DFT results

Q: What does PBE+D3(BJ) give for a sheet of WSeTe (two layers, parallel, Se over a hollow) (remark: doubtful)?
A: The electron affinity is 3.17 eV.

Task: estimate the HSE06 result for a sheet of InTe (two layers, turned 180°, Te over a hollow).
Answer: electron affinity 3.78 eV

Q: What does PBE+D3(BJ) give for an isolated sheet of gallium monosulfide (GaS) (two layers, parallel, S over Ga)?
A: The electron affinity is 3.84 eV.

Q: What does r²SCAN+D3(BJ) give for an isolated sheet of calcium dichloride (CaCl$_2$) (two layers, parallel, Cl over Ca)?
A: The electron affinity is 2.32 eV.

Task: estimate the r²SCAN+rVV10 result for an isolated sheet of PtSSe (two layers, turned 180°, Se over S) (remark: doubtful).
Answer: electron affinity 5.52 eV

Task: estimate the PBE+D3(BJ) result for a sheet of WS2 (two layers, parallel, S over W) (remark: doubtful).
Answer: electron affinity 3.92 eV

Q: What does rev-vdW-DF2 give for an isolated sheet of Si$_3$H?
A: The electron affinity is 3.93 eV.

Q: What does LDA give for an isolated sheet of platinum(IV) selenide (PtSe$_2$) (two layers, turned 180°, Se over Se)?
A: The electron affinity is 4.72 eV.